amorphous Ga2O3, reaction Ga-O + H2O → Ga-OH + H-O of one molecule with one Ga-O bond, at one 1.84 Å bond picked as typical, with the attacked Ga bonded to 5 O, and the leaving O to 3 Ga at angles of 99° and 129° to the bond
functional: PBE0-D3(BJ) on r²SCAN+rVV10 geometries
remark: a learned potential made the glass
theoretical gap of the cell at Γ (before the molecule comes): 4.38 eV
theoretical gap of the cell at Γ (with the molecule beside it, before it reacts): 4.44 eV

amorphous phase of Al2O3, reaction Al-O + NH3 → Al-NH2 + H-O of one molecule with one Al-O bond, scission of a representative 1.82 Å bond, with 5 O around the attacked aluminum and 3 Al around the leaving oxygen, whose other bonds lie 118° and 132° from it
functional: r²SCAN+rVV10
remark: a learned potential made the glass; the attacked bond doesn't fully break
theoretical gap of the cell at Γ (at the transition state): 4.08 eV
theoretical gap of the cell at Γ (in the product): 3.96 eV

amorphous Y2Si2O7, reaction Si-O + H2O → Si-OH + H-O of one molecule with one Si-O bond, at one 1.62 Å bond picked as typical, with the attacked Si bonded to 4 O, and the leaving O to 1 Si and 2 Y at angles of 96° and 122° to the bond
functional: PBE0-D3(BJ) on r²SCAN+rVV10 geometries
remark: a learned potential made the glass
theoretical gap of the cell at Γ (before the molecule comes): 6.87 eV

amorphous ZrSiO4, reaction Si-O + H2O → Si-OH + H-O of one molecule with one Si-O bond, at one 1.62 Å bond picked for a low product, with the attacked Si bonded to 4 O, and the leaving O to 1 Si and 2 Zr at angles of 90° and 171° to the bond
functional: PBE0-D3(BJ) on r²SCAN+rVV10 geometries
remark: a learned potential made the glass
theoretical gap of the cell at Γ (before the molecule comes): 6.26 eV
theoretical gap of the cell at Γ (with the molecule beside it, before it reacts): 6.28 eV

amorphous phase of AlN, reaction Al-N + NH3 → Al-NH2 + H-N of one molecule with one Al-N bond, one scissile bond of 1.86 Å picked for a low-energy TS, attacked Al centre bearing 4 N, departing N bearing 4 Al at 86°, 107° and 162° to the scissile bond
functional: PBE0-D3(BJ) on r²SCAN+rVV10 geometries
remark: a learned potential made the glass
theoretical gap of the cell at Γ (before the molecule comes): 4.21 eV
theoretical gap of the cell at Γ (with the molecule beside it, before it reacts): 4.35 eV

SiBCN (amorphous, 8 at% H, model formula Si28B24N54C8H10), reaction Si-C + H2 → Si-H + H-C of one molecule with one Si-C bond, site selected as typical, Si–C distance 1.96 Å, first shell of 3 N and 1 C for the attacked Si, 1 B and 3 Si for the leaving C, Si–C–neighbor angles 80°, 108°, 134°
functional: PBE0-D3(BJ) on r²SCAN+rVV10 geometries
remark: the glass is a bond-switching model; this glass's gap and easiest reactions may be those of defects
theoretical gap of the cell at Γ (before the molecule comes): 4.09 eV
theoretical gap of the cell at Γ (with the molecule beside it, before it reacts): 4.11 eV
theoretical gap of the cell at Γ (at the transition state): 4.38 eV
theoretical gap of the cell at Γ (in the product): 3.90 eV

borophosphosilicate glass with three B and two P to 14 Si (modelled as Si28B6P4O75), reaction P-O + H2O → P-OH + H-O of one molecule with one P-O bond, at one 1.58 Å bond picked for a low product, with the attacked P bonded to 4 O, and the leaving O to 1 P and 1 Si at an angle of 122° to the bond
functional: PBE0-D3(BJ) on r²SCAN+rVV10 geometries
remark: the glass is a bond-switching model
theoretical gap of the cell at Γ (before the molecule comes): 7.63 eV
theoretical gap of the cell at Γ (with the molecule beside it, before it reacts): 7.70 eV
theoretical gap of the cell at Γ (at the transition state): 7.35 eV
theoretical gap of the cell at Γ (in the product): 7.53 eV

amorphous phase of SiO2, reaction Si-O + HBr → Si-Br + H-O of one molecule with one Si-O bond, a single 1.62 Å bond, picked for its low product energy, between the attacked Si (bound to 4 O) and the leaving O (bound to 2 Si, bond angle 143°)
functional: PBE0-D3(BJ) on r²SCAN+rVV10 geometries
remark: a learned potential made the glass
theoretical gap of the cell at Γ (before the molecule comes): 8.24 eV
theoretical gap of the cell at Γ (with the molecule beside it, before it reacts): 6.99 eV
theoretical gap of the cell at Γ (at the transition state): 6.00 eV
theoretical gap of the cell at Γ (in the product): 7.30 eV

hydrogenated amorphous silicon carbide (a-SiC:H, 42 at.% H, Si40C44H60 cell), reaction Si-H + H2O → Si-OH + H2 of one molecule with one Si-H bond, cleavage of one 1.49 Å bond chosen for a low-lying transition state, the Si under attack having one H neighbor at 1.49 Å and three C at 1.85, 1.93 and 1.97 Å, the leaving H bonded to 1 Si
functional: r²SCAN+rVV10
remark: the glass is a bond-switching model
theoretical gap of the cell at Γ (before the molecule comes): 3.07 eV
theoretical gap of the cell at Γ (with the molecule beside it, before it reacts): 3.06 eV
theoretical gap of the cell at Γ (at the transition state): 3.07 eV
theoretical gap of the cell at Γ (in the product): 3.07 eV

hydrogenated amorphous silicon nitride (SiN:H) with 20% H (modelled as Si44N62H26), reaction Si-H + HBr → Si-Br + H2 of one molecule with one Si-H bond, at one 1.48 Å bond picked as typical, with the attacked Si bonded to 1 H and 3 N, and the leaving H to 1 Si
functional: r²SCAN+rVV10
remark: the glass is a bond-switching model
theoretical gap of the cell at Γ (before the molecule comes): 4.20 eV
theoretical gap of the cell at Γ (with the molecule beside it, before it reacts): 4.18 eV
theoretical gap of the cell at Γ (at the transition state): 2.72 eV
theoretical gap of the cell at Γ (in the product): 4.15 eV

hydrogenated amorphous silicon carbonitride (a-SiCN:H, 39 at.% H, Si36N22C28H54 cell), reaction Si-CH3 + HBr → Si-Br + CH4 of one molecule with one Si-CH3 bond, site selected as typical, Si–C distance 1.86 Å, first shell of 2 N and 2 C for the attacked Si, 3 H and 1 Si for the leaving C, Si–C–neighbor angles 110°, 110°, 113°
functional: PBE0-D3(BJ) on r²SCAN+rVV10 geometries
remark: the glass is a bond-switching model
theoretical gap of the cell at Γ (before the molecule comes): 5.67 eV
theoretical gap of the cell at Γ (with the molecule beside it, before it reacts): 5.63 eV
theoretical gap of the cell at Γ (in the product): 5.65 eV

amorphous phase of LaAlO3, reaction La-O + NH3 → La-NH2 + H-O of one molecule with one La-O bond, one representative site: d(La–O) = 2.59 Å, attacked La neighbors 7 O, leaving O neighbors 1 Al + 3 La, ∠La–O–X = 92°, 99°, 102° from this bond
functional: r²SCAN+rVV10
remark: a learned potential made the glass
theoretical gap of the cell at Γ (before the molecule comes): 4.15 eV
theoretical gap of the cell at Γ (with the molecule beside it, before it reacts): 4.28 eV
theoretical gap of the cell at Γ (in the product): 4.15 eV